Calculated properties

[HISS] cubic indium oxide, missing In atom (v_{In}), on the In site with 6 O neighbours at a mean 2.18 Å, net spin 1 μB at charge -2 and 0 μB at charge -3, in a metastable form at charge -2 (remark: one charge is never the lowest (negative U); the host also self-traps holes; such values missed their lab check): emission bandwidth at 0 K for hole capture by a center of charge -3 = 0.49 eV
[HISS] silicon (Si), Ag at a substitutional site next to interstitial H (Ag_{Si}–Hᵢ), net spin 1 μB at charge +1 and 2 μB at charge 0 (remark: the spin is unsure; such values missed their lab check): FWHM at 0 K of the luminescence from electron capture by a centre of charge +1 = 0.10 eV, emission bandwidth at 0 K for hole capture by a center of charge 0 = 0.10 eV
[DD-r2SCAN] 4H-silicon carbide, F at the C position next to a missing Si atom (F_{C}–v_{Si}), on the hexagonal site of Si and the quasi-cubic site of C, net spin 1 μB at charge -2 and 0 μB at charge -3, in a metastable form at charge -3 (remark: such values missed their lab check): emission bandwidth at 0 K for hole capture by a center of charge -3 = 0.37 eV
[DD-r2SCAN] InGaZnO4 (P2/m), Tc on Ga's site, with its cations ordered, net spin 1 μB at charge +3 and 2 μB at charge +2 (remark: such values missed their lab check): FWHM at 0 K of the luminescence from electron capture by a centre of charge +3 = 0.52 eV
[HISS] monoclinic HZO (HfZrO₄) (Pc), Ga at the Hf position (Ga_{Hf}), net spin 2 μB at charge +1 and 1 μB at charge 0, in a metastable form at charge +1 (remark: the same atoms are lower as another defect; such values missed their lab check): FWHM at 0 K of the luminescence from electron capture by a centre of charge +1 = 0.55 eV
[HSE] CuAu-type GaInAs₂, missing In atom (v_{In}), net spin 2 μB at charge -1 and 1 μB at charge -2 (remark: such values missed their lab check): emission bandwidth at 0 K for hole capture by a center of charge -2 = 0.09 eV
[HSE] α-alumina (R3̄c), Ru at the Al position (Ru_{Al}), net spin 1 μB at charge 0 and 0 μB at charge -1 (remark: such values missed their lab check): FWHM at 0 K of the luminescence from electron capture by a centre of charge 0 = 0.71 eV, emission bandwidth at 0 K for hole capture by a center of charge -1 = 0.73 eV
[HSE] wurtzite GaN (P63mc), interstitial Ag, net spin 1 μB at charge +2 and 0 μB at charge +1 (remark: such values missed their lab check): FWHM at 0 K of the luminescence from electron capture by a centre of charge +2 = 0.35 eV
[HSE] C (Fd-3m), interstitial H, net spin 1 μB at charge 0 and 0 μB at charge -1 (remark: such values missed their lab check): FWHM at 0 K of the luminescence from electron capture by a centre of charge 0 = 0.29 eV, emission bandwidth at 0 K for hole capture by a center of charge -1 = 0.26 eV
[HSE] monoclinic ZrO2 (P21/c), Re on Zr's site, net spin 1 μB at charge -2 and 0 μB at charge -3 (remark: one charge is never the lowest (negative U); the spin is unsure; one vibration describes it poorly; the host also self-traps holes; such values missed their lab check): emission bandwidth at 0 K for hole capture by a center of charge -3 = 0.39 eV
[r²SCAN] beta-silicon nitride, Y at the Si position (Y_{Si}), net spin 1 μB at charge -2 and 0 μB at charge -3, in a metastable form at charge -2 (remark: one charge is never the lowest (negative U); such values missed their lab check): emission bandwidth at 0 K for hole capture by a center of charge -3 = 0.61 eV
[HISS] monoclinic hafnium oxide (P2₁/c), Re at the Hf position (Re_{Hf}), net spin 0 μB at charge +3 and 1 μB at charge +2 (remark: such values missed their lab check): FWHM at 0 K of the luminescence from electron capture by a centre of charge +3 = 0.55 eV
[DD-r2SCAN] wurtzite AlN (P63mc), Zn on Al's site, net spin 1 μB at charge 0 and 0 μB at charge -1 (remark: such values missed their lab check): FWHM at 0 K of the luminescence from electron capture by a centre of charge 0 = 0.54 eV, emission bandwidth at 0 K for hole capture by a center of charge -1 = 0.44 eV
[HISS] low quartz (silica), As at the Si position next to a missing O atom (As_{Si}–v_{O}), net spin 1 μB at charge +2 and 0 μB at charge +1, in a metastable form at charge +1 (remark: it has rearranged away from the named sites; an unsure charge correction; such values missed their lab check): FWHM at 0 K of the luminescence from electron capture by a centre of charge +2 = 0.68 eV
[DD-r2SCAN] monoclinic gallium oxide, Tc substituting for Ga, Ga site in a shell of 4 O, mean radius 1.84 Å, charge states +3 and +2 with net moments of 1 μB and 2 μB respectively, the +2 state being metastable (remark: such values missed their lab check): FWHM at 0 K of the luminescence from electron capture by a centre of charge +3 = 0.58 eV
[HISS] zinc-blende SiGe, interstitial C (Cᵢ), an ordered alloy, net spin 0 μB at charge 0 and 1 μB at charge -1 (remark: such values missed their lab check): FWHM at 0 K of the luminescence from electron capture by a centre of charge 0 = 0.04 eV, emission bandwidth at 0 K for hole capture by a center of charge -1 = 0.13 eV
[DD-r2SCAN] rutile titanium dioxide, Ag at the Ti position (Ag_{Ti}), net spin 0 μB at charge +1 and 1 μB at charge 0 (remark: the same atoms are lower as another defect; depends on the cell's size; such values missed their lab check): FWHM at 0 K of the luminescence from electron capture by a centre of charge +1 = 0.55 eV
[r²SCAN] tetragonal hafnium silicate (HfSiO₄) (I4₁/amd), missing Si atom (v_{Si}), net spin 1 μB at charge -1 and 2 μB at charge -2, in a metastable form at charge -2 (remark: one charge is never the lowest (negative U); a lower electronic state was found; such values missed their lab check): emission bandwidth at 0 K for hole capture by a center of charge -2 = 0.52 eV
[DD-r2SCAN] sinoite (disilicon dinitride oxide), missing Si atom (v_{Si}), net spin 1 μB at charge -1 and 0 μB at charge -2, in a metastable form at charge -2 (remark: one charge is never the lowest (negative U); such values missed their lab check): FWHM at 0 K of the luminescence from electron capture by a centre of charge -1 = 0.74 eV, emission bandwidth at 0 K for hole capture by a center of charge -2 = 0.72 eV
[HISS] zinc-blende InP (F-43m), Au on In's site, net spin 1 μB at charge -1 and 0 μB at charge -2 (remark: such values missed their lab check): FWHM at 0 K of the luminescence from electron capture by a centre of charge -1 = 0.13 eV, emission bandwidth at 0 K for hole capture by a center of charge -2 = 0.13 eV